At the GGA-PBEsol level, Cr2NiAu in P4/mmm shows a lattice constant a of 3.618 Å, a lattice constant c of 3.910 Å, a density of 11.67 g/cm³, a mean distance to the nearest neighbour of 2.558 Å, a shortest distance from Cr to its first shell of neighbours of 2.558 Å and a longest distance from Cr to its first shell of neighbours of 2.664 Å. According to SCAN, AlGaS3 in Pmm2 (on the lattice of AlGaSe3) has a calculated band gap of 1.89 eV. At the GGA-PBEsol level, RuPd3Ir2Si3 in Amm2 (remark: without LO-TO splitting) shows a top optical phonon of 406 cm-1. At the MACE-MPA-0 (machine-learned potential) level, Mg2HgCdSe4 in P3m1 shows a bulk modulus of 42 GPa. At the GGA-PBEsol level, Mo2FeGaN in P4/mmm shows a transverse speed of sound in a polycrystal of 3.699 km/s and an elastic Debye temperature of 531.5 K. According to LDA, HfZrTiSe6 in P312 has a density of states within about 0.2 eV of the Fermi level of 0.145 states/eV per atom. At the HSE06 level, SiO2 in P6322 (-1% uniaxial strain along [1-100]) shows a calculated band gap of 7.34 eV. In the lab, unstrained SiO2 (amorphous) shows a band gap of 8.9 eV (approximate). According to MACE-MPA-0 (machine-learned potential), TiAu8 in I4/mmm has an energy of formation of -0.13 eV/atom.